r²SCAN+rVV10 gives a surface O atom (bonded to 2 Al; 4.9 Å below the adsorbate-free surface's top heavy atom) beside reacted Hf(NEtMe)4 (turned into C12H33HfN4 (with H from the slab, on O)) on amorphous Al2O3 surface at a coverage of 7.2 OH per nm² (coverage 0.45 × 10¹⁴ cm⁻²) (remark: one small patch, and a learned potential made the glass; the surface is metastable, as it has a lower form; other products may be lower) a shortest O–Al bond of 1.70 angstrom and a longest O–Al bond length of 1.72 angstrom.